- underdense amorphous InGaZnO₄ of density 5.53 g/cm³, O atom (neighbours Ga at 1.86 Å (which has 4 O), Zn at 1.94 Å (4 O), In at 2.32 Å (6 O), In at 2.40 Å (6 O)), quenched structure 4, no defects, broadening of 1 eV, energy axis shifted so the ZnO peak matches experiment: r²SCAN with half a core hole (remark: not checked against measurements; a learned potential made the glass) maximum cross-section σ_max of the 1st of 3 O K-edge absorption peaks 0.85 Mb, O K-edge XAS intensity at the top of peak 2 of 3 (as a cross section) 1.26 Mb, absolute height of the 3rd of 3 oxygen K-edge absorption peaks 0.49 Mb
- amorphous phase of In-Ga-Zn-O with 5:1:6 cation stoichiometry, O atom (neighbours Ga at 1.86 Å (which has 4 O), Zn at 1.99 Å (4 O), Zn at 2.05 Å (4 O), Zn at 2.14 Å (4 O)), quenched structure 3, no defects, broadening of 1 eV, energy axis shifted so the ZnO peak matches experiment: r²SCAN with half a core hole (remark: not checked against measurements; a learned potential made the glass) O K-edge XANES peak cross-section (only peak) 1.78 Mb
- amorphous phase of In-Ga-Zn-O with 4:2:3 cation stoichiometry, O atom (neighbours In at 2.05 Å (which has 5 O), In at 2.10 Å (5 O), In at 2.11 Å (6 O)), quenched structure 2, no defects, broadening of 1 eV, energy axis shifted so the ZnO peak matches experiment: r²SCAN with half a core hole (remark: not checked against measurements; a learned potential made the glass) maximum cross-section σ_max of the 1st of 3 O K-edge absorption peaks 1.00 Mb, O K-edge XAS intensity at the top of peak 2 of 3 (as a cross section) 0.88 Mb, absolute height of the 3rd of 3 oxygen K-edge absorption peaks 0.61 Mb
- amorphous In-Ga-Zn oxide (In:Ga:Zn = 1:2:1), O atom (neighbours In at 2.05 Å (which has 5 O), In at 2.11 Å (5 O), In at 2.14 Å (4 O); 3.02 Å from the defect) at an O vacancy (charge 0; the missing O was bonded to 1 In and 2 Ga; nearest metals In at 1.6 Å, Ga at 1.7 Å, Ga at 2.9 Å, In at 3.1 Å and Zn at 3.4 Å), 1 eV broadening, energy scale calibrated to ZnO's measured peak: r²SCAN with a full core hole (remark: not checked against measurements; a learned potential made the glass; includes a lasting rearrangement of the glass) maximum cross-section σ_max of the 1st of 4 O K-edge absorption peaks 1.09 Mb, O K-edge XAS intensity at the top of peak 2 of 4 (as a cross section) 0.56 Mb, absolute height of the 3rd of 4 oxygen K-edge absorption peaks 0.69 Mb, O K-edge XAS peak cross-section (peak 4 of 4) 0.71 Mb